Computed values

Formula, Space group, System, Theory, Volume [Å³ per atom]
GaBeCdLiO4, Pc, -, r2SCAN, 11
Al3Sc2La3O12, Ia-3d, -, HSE06, 13
AlTbSi2, P-3m1, -, r2SCAN, 20
Ac3Mg3Ni2Zn, P-62m, -, PBEsol, 24
Pt8Ta3Ti, Amm2, -, r2SCAN, 16
HgSe6S2, P1, no spin, r2SCAN+rVV10, 26
Hf2Be2PbTe2, Cmmm, -, r2SCAN+rVV10, 20
Sc8BaAs4Se6, P2/m, -, PBEsol, 23
Ti16Ge8O47Se, P1, no spin, HSE06, 20
BaLaCuTiO6, P4/mmm, -, r2SCANh, 12
trigonal Ti2C, R-3m, -, r2SCAN, 13
Ti8Hf3GdO23Cl, P1, -, r2SCAN, 12